Calculated properties

When monoclinic Ni19Ge12 (C2) is calculated with r²SCAN, the G is 62 GPa and the E is 167 GPa. We ran r²SCAN on Ti2GaC MAX phase (P63/mmc) and found that its G is 119.2 GPa and its E is 283 GPa.